Calculated properties

## Al solute atom in the Σ7 (321)/[-111] symmetric tilt GB in face-centred cubic Rh, one Rh atom replaced by solute per 0.81 nm² of GB, 2.4 Å from the boundary plane
r²SCAN results
remark: this method missed its lab check
E_seg relative to a substitutional site in bulk Rh (negative if bound): 0.05 eV